Computed values

Formula  Space group  System  Method  Remark  Result
HfCrP  Pnma, #62  dilute Cu dopant  DFT-r2SCAN  it replaces P; with a chemical potential of -2.32 eV for the replaced atom  enthalpy of solution from the pure element 0.58 eV
ordered InAs$_{0.5}$P$_{0.5}$  I-42d, #122  Sn$_\text{In}$  r2SCAN+rVV10 with HSE06 band edges  -  donor level (0/+1) above E$_v$ 0.90 eV; donor level (0/+1) below E$_c$ 0.01 eV
(0001) hexagonal ReB$_2$ surface  -  terminated by B over B and, on the other side, terminated by Re over B  DFT-r2SCAN  -  surface energy γ̄ (mean of top and bottom surfaces) 4.71 J m⁻²; average of the principal surface stresses (mean of both faces, tension positive) 4.1 N/m
BaAl4  I4/mmm  (001) surface, ending in half a plane of Ba over Al  DFT-r2SCAN  -  surface energy per unit area 1.0 J m⁻²
Bi$_5$Cu$_4$S$_{10}$  C2/m, #12  -  DFT-r2SCAN  -  DOS at the Fermi level (SOC included) 0.37 per eV per atom
Al4SbAs3  P-43m  (210) surface, ending in Al over SbAs, from the bulk band edges  r2SCAN+rVV10  -  electron affinity 4.1 eV
Sc0.5Hf0.5N  Fm-3m  random alloy  DFT-r2SCAN  Its Hf was calculated without spin, though such an ion may have a moment. In our three tests the state with spin was the lower, so these values may be a wrong state's  ⟨d$_{NN}$(Sc–N)⟩ 2.26 Å; ⟨d$_{NN}$(Hf–N)⟩ 2.25 Å
HfO2  Pca21  Y on Hf's site, in the growth that favours it most  r2SCAN with HSE06 band edges  -  formation energy at the VBM for charge state +1 1.72 eV; formation energy at the VBM for charge state 0 2.06 eV; formation energy at the VBM for charge state -1 2.86 eV